DFT results

[r2SCAN] hexagonal ScCuSi (space group P-62m): energy released in the reaction with solid sulfur = 3.08 eV per S atom, first-step mass gain due to S uptake = 7.0 %
[r2SCAN] orthorhombic HfCuSi (space group Pnma): energy released in the reaction with solid sulfur = 1.91 eV per S atom, first-step mass gain due to S uptake = 11.9 %
[BEEF-vdW] orthorhombic MoFeP (space group Pnma), species: S, start: crystal: energy released in the reaction with solid sulfur = 0.98 eV per S atom, first-step mass gain due to S uptake = 35.1 %
[r2SCAN] MgCu2-type HfMo2: energy released in the reaction with solid sulfur = 2.88 eV per S atom, first-step mass gain due to S uptake = 8.7 %
[r2SCAN] Cu7Ga (space group Fm-3m): energy released in the reaction with solid sulfur = 1.21 eV per S atom, first-step mass gain due to S uptake = 12.5 %
[r2SCAN] MoCoAs (space group Pnma) (remark: the crystal is unstable): energy released in the reaction with solid sulfur = 1.49 eV per S atom
[r2SCAN] rhombohedral CaNi3 (space group R-3m): energy released in the reaction with solid sulfur = 4.503 eV per S atom, first-step mass gain due to S uptake = 3.0 %
[r2SCAN] tetragonal MnNi4 (space group I4/m) (remark: the crystal is unstable): energy released in the reaction with solid sulfur = 1.70 eV per S atom